Computed values

[HSE06-D3(BJ)//r2SCAN+rVV10] α-cristobalite SiO2(101) with 4.9 single silanols per nm², reaction O-H* + Hf(NEtMe)4 → O-Hf(NEtMe)3* + HNEtMe (first ligand exchange), 1.63 nm² cell (remark: r2SCAN+rVV10 missed its lab check on barriers; a barrierless path may exist; a lower path may exist): activation barrier relative to the adsorbed state = 0.03 eV, transition-state energy relative to the separated reactants = -1.27 eV
[HSE06-D3(BJ)//r2SCAN+rVV10] Si(100)-2×1:H, with a single H on every dimer atom, reaction Si-H* + Si3H8 → Si-SiH3* + SiH3(SiH3), surface cell area 1.18 nm² (remark: r2SCAN+rVV10 missed its lab check on barriers): activation energy from the adsorbed state = 2.26 eV, transition-state energy relative to the separated reactants = 1.59 eV
[r2SCAN+rVV10] Cl-terminated Si0.5Ge0.5(100)-(2×1) (one Cl per dimer atom), reaction Cl* + AsH3 → AsH2* + HCl, surface cell area 1.22 nm² (remark: this method missed its lab check on barriers; one random arrangement of the alloy): activation energy from the adsorbed state = 1.00 eV, transition-state energy relative to the separated reactants = 0.84 eV
[HSE06-D3(BJ)//r2SCAN+rVV10] β-Si3N4(0001) with 6.0 OH and 6.0 NH per nm², reaction O-H* + Ru(dmpd)2 → O-Ru(dmpd)* + Hdmpd (Ru(dmpd)2 = bis(2,4-dimethylpentadienyl)ruthenium), 1.50 nm² cell (remark: r2SCAN+rVV10 missed its lab check on barriers; a lower path may exist; the saddle may be that of another motion; the slab has a lower form): activation energy from the adsorbed state = 1.15 eV, transition-state energy relative to the separated reactants = 0.19 eV